Computed values

DFT (r2SCAN) gives the (10-10) surface of InGaAlAs3 (space group P63mc) (10.6 Å film) an EA of 3.9 eV.